{"formula": "amorphous InGaZnO4 (cooled at 3 K/ps)", "case": "Ga atom (bonded to 4 O; 3.81 Å from the defect) at an O vacancy holding one H (charge -1; as H on metal; the missing O was bonded to 1 In, 1 Ga and 1 Zn; nearest metals Ga at 1.6 Å, In at 1.9 Å, Zn at 1.9 Å, Ga at 3.2 Å and In at 3.5 Å)", "xc": "LAK on r2SCAN geometries", "remark": "such values missed their lab check; a learned potential made the glass; metals trap two of the electrons, and in HSE06 such forms are almost never as stable as charge +1; includes a lasting rearrangement of the glass", "quadrupole coupling C_Q of ⁷¹Ga [MHz]": -9.9}
{"formula": "amorphous In-Ga oxide (In:Ga = 1:5)", "case": "O atom (neighbours Ga at 1.95 Å (which has 5 O), Ga at 2.01 Å (6 O), In at 2.07 Å (5 O), Ga at 2.26 Å (4 O); 2.57 Å from the defect) at interstitial H (charge -1; as H on metal; nearest metals Ga at 1.6 Å, In at 2.1 Å, Ga at 3.0 Å, Ga at 3.0 Å and Ga at 3.3 Å)", "xc": "HSE06 ΔSCF on r2SCAN geometries", "remark": "not checked against measurements; a learned potential made the glass; usually not the lowest form at this charge; without the cell's charged background, about 0.2 eV higher per unit of positive charge", "core-level O 1s binding-energy shift (relative to its element's mean in the defect-free film) [eV]": -0.90}
{"formula": "amorphous In-Ga-Zn-O (In:Ga:Zn = 3:1:2)", "case": "Zn atom (bonded to 4 O; 3.31 Å from the defect) at an O vacancy with one H 4.4 Å away (charge -1; as H on metal; the missing O was bonded to 3 In; the metals nearest to the vacant site are In at 1.5 Å, In at 2.2 Å, Ga at 2.5 Å, In at 2.7 Å and In at 3.5 Å)", "xc": "r2SCAN", "remark": "such values missed their lab check; a learned potential made the glass; it may ionize in a larger cell; metals trap two of the electrons, and in HSE06 such forms are almost never as stable as charge +1; includes a lasting rearrangement of the glass", "quadrupole coupling C_Q of ⁶⁷Zn [MHz]": -27.7, "field-gradient asymmetry η": 0.28}
{"formula": "hydroxyl-covered (0001) face of alpha-Al2O3 bearing 15.3 bridged OH groups per square nanometre", "case": "C atom (in C4H13AlN; bonded to 3 H and N; one of 2 alike) of the adsorbed product of the step O-H* + AlH3(NEtMe2) → O-AlH2(NEtMe2)* + H2, at a coverage of 0.73/nm²", "xc": "PBEsol ΔSCF on r2SCAN+rVV10 geometries", "remark": "its lab check passed, but had no case like this; the product may have lower forms", "core-level C 1s binding energy (from the vacuum level of the adsorbate-free surface, calibrated to one measured line) [eV]": 290.13}